DFT results

optB88-vdW//rev-vdW-DF2 gives H transfer from adsorbed CH3CH2OH to adsorbed acac, giving Hacac* + CH3CH2O*, on Pt(111) (Hacac: acetylacetone (enol), acac: acetylacetonate) (remark: not checked against measurements) a reaction energy relative to isolated adsorbed species, without coadsorbate interactions of 0.21 eV.
r2SCAN+rVV10//rev-vdW-DF2 gives the reaction SiH3Cl* → SiH3* + Cl* on Ru/Si-terminated CsCl-type RuSi(110) with 2.1 trimethylenemethane (tmm) per nm² preadsorbed (0.97 nm² cell, tmm: trimethylenemethane) (remark: not checked against measurements; it may split as it lands) a reaction energy relative to isolated adsorbed species, without coadsorbate interactions of 0.06 eV.
ωB97M-V//r2SCAN+rVV10 predicts that the ligand transfer F* + TiCl4 → Cl* + TiFCl3, which hands Cl to the added Zn atom (originally bonded to 5 F) on ZnF2(110) carrying one additional ZnF2 formula unit (1.65 nm² cell) (remark: not checked against measurements; the product has a lower form) has a ΔE (most strongly bound state found → separated products) of 1.56 eV.
HSE06-D3(BJ)//r2SCAN+rVV10 predicts that the etch step (*Si)SiCl3 + *Si-Cl → *Si-*Si + SiCl4(g), where the two that stay were already bonded before the step (SiCl4 leaving, with a neighbour's Cl; once the site has reacted with 2 Cl2; Ge in place of one of the site's Si neighbours) on Si(100)(2×1)-Cl, one Cl atop each dimer atom (1.18 nm² cell) (remark: not checked against measurements; includes the strain of a crowded layer; other bonds change too) has a reaction energy excluding product desorption of -0.97 eV.
rev-vdW-DF2 gives the reaction Hf(MeCp)2* → Hf(MeCp)* + (MeCp)* on Hf/N-terminated HfN(100) (remark: this method puts whole depositions too far uphill) a reaction energy relative to isolated adsorbed species, without coadsorbate interactions of 0.27 eV.
r2SCAN+rVV10//rev-vdW-DF2 gives *CoCl → *Co + *Cl on the mixed Co/Si-terminated CoSi2(110) surface (remark: this method puts whole depositions too far uphill) a reaction energy relative to isolated adsorbed species, without coadsorbate interactions of -0.54 eV.
optB88-vdW//rev-vdW-DF2 predicts that Al–ligand bond cleavage on Al-terminated NiAl(100) (Al(CH3CH(CH2)CH3)Cl* → AlCl* + CH3CH(CH2)CH3*) (remark: this method puts whole depositions too far uphill) has a reaction energy relative to isolated adsorbed species, without coadsorbate interactions of -0.52 eV.
RPBE//rev-vdW-DF2 gives the reaction Mo((CH3)3CN)2(N(CH3)2)2* → Mo((CH3)3CN)(N(CH3)2)2* + (CH3)3CN* on Mo/Si-terminated tetragonal MoSi2(110) (remark: this method puts whole depositions too far uphill) a reaction energy relative to isolated adsorbed species, without coadsorbate interactions of -2.04 eV.
r2SCAN+rVV10//rev-vdW-DF2 predicts that the reaction Ru(C6H6)(chd)* → Ru(cyclo[CH2CHCHCHCHCH])(C6H6)* + H* on Ru(10-11) (chd: 1,3-cyclohexadiene) (remark: this method puts whole depositions too far uphill; an adsorbate's ring lies on the surface, and has nearly left its metal) has a reaction energy relative to isolated adsorbed species, without coadsorbate interactions of -3.92 eV.
rev-vdW-DF2//r2SCAN+rVV10 predicts that the reaction Al(CH3)2* → AlCH3* + CH3* (decomposition of an adsorbed fragment; the group's CH3 moves to a surface Ge atom that is three or more bonds from its site, and its Al atom bonds to a surface Ge atom that is bonded to its site) at neighbouring atoms of two dimers in one row (Ge-Al(CH3)2 and Ge-CH3) on otherwise clean germanium (001)-(2×1) surface (2.56 nm² cell) (remark: not checked against measurements; the initial surface has a lower form; the surface rearranged as it relaxed) has a ΔE_r (product at best site found) of -0.31 eV.
rev-vdW-DF2 predicts that the reaction Al(iPr-amd)(C2H5)* → Al(C2H5)* + iPr-amd* on Al/Cu-terminated θ-CuAl2(101) (iPr-amd: N,N'-diisopropylacetamidinate) (remark: this method puts whole depositions too far uphill) has a reaction energy relative to isolated adsorbed species, without coadsorbate interactions of 0.37 eV.
rev-vdW-DF2 gives *CH3CH + *O → *CH3C + *OH on Ir(100) (remark: not checked against measurements) a reaction energy relative to isolated adsorbed species, without coadsorbate interactions of -0.84 eV.